a single In adatom on Pd(111) / transition-state theory on RPBE with PBEsol's prefactor (remark: the same calculation in r2SCAN+rVV10 missed its lab check on barriers; the slab's magnetism may be an artefact) / rate per path of hopping in the easiest direction (25 °C): 5.6e+10 s⁻¹